Computed values

amorphous SiO2 film surface with an areal OH density of 4.1/nm², reaction O-H* + Mo(PhEt)2 → O-Mo(PhEt)(PhEt·H)* (Mo(PhEt)2 = bis(ethylbenzene)molybdenum) at a full inhibitor layer of butylphosphonic acid (bound by BuPO3H2 + OH* → PC4H10O3* + H2O; 3.4 per nm²), less one molecule per cell,, at a gas pressure of 10 Pa, in a 1.45 nm² simulation cell / transition-state theory on optB88-vdW//r2SCAN+rVV10 (remark: not checked against measurements; a spectator ligand has slipped on or left its metal; an unconfirmed saddle; one patch of a glass that a learned potential made; the slab has a lower form; with estimated vibrations) / log10 of the net rate per site in s⁻¹ at 150 °C, ignoring competing reactions: -21.7 / log10 of the net rate per site in s⁻¹ at 250 °C, ignoring competing reactions: -17.6 / log10 of the net rate per site in s⁻¹ at 350 °C, ignoring competing reactions: -15.1
O2* → 2 O* on the Si-terminated (110) surface of Mo3Si / harmonic transition-state theory on RPBE//rev-vdW-DF2 (remark: a lower minimum than the products' lies just after the saddle; it probably has a faster way to split) / log10 of the reverse rate constant in s⁻¹ at 300 °C, per site at unit coverages: -16.3